DFT results

formula & system & theory & remark & result \\
\hline
the reaction Mo(CH2CHCH2)Cp(CO)2* → Mo(CH2CHCH)Cp(CO)2* + H* on Mo(110) precovered with 2.9 CH2CHCH2 per nm² & 1.75 nm² cell & rev-vdW-DF2 & this method missed its lab check on clean surfaces' barriers; the layer rearranges into a higher form than its reference, and a lower one may exist; the search may have missed a lower arrangement of the layer; only an estimate, as no saddle converged & transition-state energy relative to the gas-phase reactant -2.14 eV; TS energy shift, covered minus clean surface, gas-referenced 2.25 eV \\
surface reaction SiH₃F_ads → SiH₃_ads + F_ads on single-crystal Ru(0001) & - & RPBE//rev-vdW-DF2 & it probably has a faster way to split; only an estimate, as no saddle converged; a reactant or product has no intact minimum & transition-state energy relative to the gas-phase reactant -0.52 eV \\